| formula | case | functional | remark | result |
|---|---|---|---|---|
| amorphous In-Ga-Zn-O (In:Ga:Zn = 3:1:1) | Ga atom (with a share of the trapped electrons; neighbours O at 1.90, 1.99, 2.02 and 2.04 Å; nearest metal In at 2.85 Å; 1.82 Å from the defect) at an O vacancy (charge 0; the missing O was bonded to 1 In and 2 Ga; nearest metals In at 1.4 Å, Ga at 1.8 Å, Ga at 2.3 Å, In at 3.5 Å and In at 3.5 Å) | LAK on r2SCAN geometries | such values missed their lab check; a learned potential made the glass; it may ionize in a larger cell | ⁷¹Ga quadrupole coupling constant (C_Q) 15.5 MHz; asymmetry ηQ of the quadrupole coupling tensor 0.79 |
| amorphous In-Ga-Zn-O (In:Ga:Zn = 3:2:1) | Ga atom (bonded to 4 O at 1.83 to 1.89 Å), defect-free, quenched sample 6 | r2SCAN meta-GGA | such values missed their lab check; a learned potential made the glass | ⁷¹Ga quadrupole coupling constant (C_Q) -17.8 MHz; asymmetry ηQ of the quadrupole coupling tensor 0.21 |
| amorphous In-Ga-Zn-O (In:Ga:Zn = 1:2:1) | Ga atom (bonded to 4 O at 1.83 to 1.88 Å) (the lower in coupling of 2 such), defect-free, quenched sample 6 | HSE06 on r2SCAN geometries | such values missed their lab check; a learned potential made the glass | ⁷¹Ga quadrupole coupling constant (C_Q) -10.2 MHz |
| amorphous In-Ga-Zn-O (In:Ga:Zn = 1:4:1) | Ga atom (bonded to 4 O; 2.97 Å from the defect) at interstitial H (charge +1; as a hydroxyl; nearest metals Ga at 2.4 Å, Ga at 2.4 Å, Ga at 2.8 Å, Zn at 2.9 Å and Ga at 3.0 Å) | HSE06 on r2SCAN geometries | such values missed their lab check; a learned potential made the glass | ⁷¹Ga quadrupole coupling constant (C_Q) 12.2 MHz |
| amorphous In-Ga-Zn-O (In:Ga:Zn = 1:3:6) | Ga atom (bonded to 4 O; 3.77 Å from the defect) at an O vacancy (charge +2; the missing O was bonded to 1 Ga and 3 Zn; nearest metals Ga at 2.0 Å, Zn at 2.1 Å, Zn at 2.7 Å, Zn at 2.8 Å and Ga at 3.4 Å) | HSE06 on r2SCAN geometries | such values missed their lab check; a learned potential made the glass; the sign means little, as η is near 1 | ⁷¹Ga quadrupole coupling constant (C_Q) -13.4 MHz |
| underdense amorphous InGaZnO4 of density 5.24 g/cm³ | Ga atom (with a share of the trapped electrons; neighbours O at 1.88, 1.90 and 1.91 Å; nearest metal Ga at 2.56 Å; 1.63 Å from the defect) at an O vacancy with one H 2.8 Å away (charge -1; as H on metal; the missing O was bonded to 2 Ga and 2 Zn; the metals nearest to the vacant site are Ga at 1.5 Å, Ga at 1.6 Å, Zn at 2.5 Å, Zn at 2.8 Å and Ga at 3.6 Å) | LAK on r2SCAN geometries | such values missed their lab check; a learned potential made the glass; metals trap two of the electrons, and in HSE06 such forms are almost never as stable as charge +1 | ⁷¹Ga quadrupole coupling constant (C_Q) 17.7 MHz; asymmetry ηQ of the quadrupole coupling tensor 0.36 |
| amorphous In-Ga-Zn-O (In:Ga:Zn = 2:1:3) | Ga atom (bonded to 4 O at 1.87 to 1.94 Å), defect-free, quenched sample 4 | r2SCAN meta-GGA | such values missed their lab check; a learned potential made the glass | ⁷¹Ga quadrupole coupling constant (C_Q) 17.8 MHz; asymmetry ηQ of the quadrupole coupling tensor 0.55 |
| a-InGaO (In:Ga = 2:1) | Ga atom (bonded to 5 O at 1.89 to 2.10 Å), defect-free, quenched sample 3 | HSE06 on r2SCAN geometries | such values missed their lab check; a learned potential made the glass | ⁷¹Ga quadrupole coupling constant (C_Q) 25.2 MHz |
| amorphous Ga2O3 (a-Ga2O3) | Ga atom (bonded to 4 O; 3.52 Å from the defect) at interstitial H (charge -1; as a hydroxyl; nearest metals Ga at 2.4 Å, Ga at 2.6 Å, Ga at 2.6 Å, Ga at 2.7 Å and Ga at 2.8 Å) | LAK on r2SCAN geometries | such values missed their lab check; a learned potential made the glass; metals trap two of the electrons; includes a lasting rearrangement of the glass | ⁷¹Ga quadrupole coupling constant (C_Q) -17.9 MHz |
| a-GaZnO (Ga:Zn = 1:2) | Ga atom (bonded to 4 O; 2.62 Å from the defect) at interstitial H (charge +1; as a hydroxyl; nearest metals Ga at 2.3 Å, Zn at 2.4 Å, Ga at 2.4 Å, Ga at 2.6 Å and Zn at 2.7 Å) | r2SCAN meta-GGA | such values missed their lab check; a learned potential made the glass | ⁷¹Ga quadrupole coupling constant (C_Q) 18.2 MHz; asymmetry ηQ of the quadrupole coupling tensor 0.38 |
| a-GaZnO (Ga:Zn = 1:1) | Ga atom (bonded to 4 O at 1.81 to 1.90 Å) (the lower in coupling of 2 such), defect-free, quenched sample 4 | HSE06 on r2SCAN geometries | such values missed their lab check; a learned potential made the glass | ⁷¹Ga quadrupole coupling constant (C_Q) 16.0 MHz |
| amorphous In-Ga oxide (In:Ga = 1:2) | Ga atom (bonded to 4 O; to 6 O without the defect; 2.44 Å from the defect) at an O vacancy holding one H (charge -1; as H on metal; the missing O was bonded to 3 Ga; nearest metals Ga at 1.9 Å, Ga at 2.1 Å, Ga at 2.4 Å, Ga at 2.7 Å and Ga at 3.4 Å) | r2SCAN meta-GGA | such values missed their lab check; a learned potential made the glass; it may ionize in a larger cell; metals trap two of the electrons, and in HSE06 such forms are almost never as stable as charge +1 | ⁷¹Ga quadrupole coupling constant (C_Q) 23.8 MHz; asymmetry ηQ of the quadrupole coupling tensor 0.53 |
| a-GaZnO (Ga:Zn = 2:1) | Ga atom (bonded to 5 O; 2.40 Å from the defect) at interstitial H (charge -1; as a hydroxyl; nearest metals Ga at 2.4 Å, Zn at 2.4 Å, Zn at 2.5 Å, Ga at 3.0 Å and Ga at 3.4 Å) | r2SCAN meta-GGA | such values missed their lab check; a learned potential made the glass; metals trap two of the electrons; includes a lasting rearrangement of the glass | ⁷¹Ga quadrupole coupling constant (C_Q) 31.4 MHz; asymmetry ηQ of the quadrupole coupling tensor 0.52 |
| a-InGaO (In:Ga = 1:5) | Ga atom (bonded to 4 O at 1.83 to 1.91 Å), defect-free, quenched sample 4 | r2SCAN meta-GGA | such values missed their lab check; a learned potential made the glass | ⁷¹Ga quadrupole coupling constant (C_Q) -18.4 MHz; asymmetry ηQ of the quadrupole coupling tensor 0.62 |
| amorphous In-Ga-Zn-O (In:Ga:Zn = 1:3:2) | Ga atom (bonded to 4 O; 3.71 Å from the defect) at an O vacancy (charge 0; the missing O was bonded to 2 In and 2 Zn; nearest metals Zn at 1.4 Å, In at 1.8 Å, Zn at 2.3 Å, In at 3.1 Å and Zn at 3.2 Å) | LAK on r2SCAN geometries | such values missed their lab check; a learned potential made the glass | ⁷¹Ga quadrupole coupling constant (C_Q) 5.9 MHz |
| amorphous In-Ga oxide (In:Ga = 1:1) | Ga atom (bonded to 5 O; to 4 O without the defect; 3.53 Å from the defect) at an O vacancy (charge +2; the missing O was bonded to 1 In and 2 Ga; nearest metals In at 2.4 Å, Ga at 2.9 Å, In at 3.3 Å, Ga at 3.4 Å and Ga at 3.5 Å) | LAK on r2SCAN geometries | such values missed their lab check; a learned potential made the glass; includes a lasting rearrangement of the glass | ⁷¹Ga quadrupole coupling constant (C_Q) -18.2 MHz |
| a-InGaO (In:Ga = 3:1) | Ga atom (bonded to 4 O; 3.69 Å from the defect) at interstitial H (charge -1; as H on metal; nearest metals In at 1.7 Å, In at 2.1 Å, In at 2.9 Å, Ga at 3.0 Å and In at 3.6 Å) | r2SCAN meta-GGA | such values missed their lab check; a learned potential made the glass; usually not the lowest form at this charge; includes a lasting rearrangement of the glass | ⁷¹Ga quadrupole coupling constant (C_Q) -20.7 MHz; asymmetry ηQ of the quadrupole coupling tensor 0.42 |
| a-GaZnO (Ga:Zn = 5:1) | Ga atom (bonded to 5 O at 1.84 to 2.09 Å), defect-free, quenched sample 8 | r2SCAN meta-GGA | such values missed their lab check; a learned potential made the glass | ⁷¹Ga quadrupole coupling constant (C_Q) -15.2 MHz; asymmetry ηQ of the quadrupole coupling tensor 0.64 |
| amorphous In-Ga-Zn-O (In:Ga:Zn = 2:3:1) | Ga atom (bonded to 4 O; to 5 O without the defect; 2.08 Å from the defect) at an O vacancy with one H 5.5 Å away (charge +1; as H on metal; the missing O was bonded to 1 In and 2 Ga; the metals nearest to the vacant site are Ga at 1.8 Å, Ga at 2.1 Å, In at 2.3 Å, Ga at 2.8 Å and Ga at 3.3 Å) | HSE06 on r2SCAN geometries | such values missed their lab check; a learned potential made the glass | ⁷¹Ga quadrupole coupling constant (C_Q) -18.9 MHz |